Simulation summary

BeZnB4C4 [Pm] / DFT (r2SCAN) / crystal density: 3.13 g cm⁻³ / energy above the lowest-energy combination of other phases: 84 meV per atom / atomisation energy per atom: 6.07 eV per atom
Ta3S4 [P-3m1] / r²SCAN+rVV10 / E_f: -0.9 eV per atom
RaOs2O6 [R3] / DFT (r2SCAN) / E_f: -1.6 eV per atom
RbTl4Cl5 [C2/m] / r²SCAN+rVV10 / E_f: -1.4 eV per atom
Mn2Fe6O11 [C2/m] / r²SCAN+rVV10 / largest local moment: 3.76 Bohr magnetons / Js: 0.00 T / ferromagnetic stabilization energy relative to the lowest competing magnetic order: -238 meV per magnetic atom
LiCaAs [Pnma] / r²SCAN+rVV10 / crystal density: 3.34 g cm⁻³ / energy above the lowest-energy combination of other phases: -85 meV per atom / atomisation energy per atom: 3.54 eV per atom
CaSb [Fm-3m], no spin / r²SCAN+rVV10 / mean atomic volume: 32 Å³ per atom
Li2NbO2F [P63/mmc] / DFT (r2SCAN) / total magnetic moment per atom: 0.0 Bohr magnetons per atom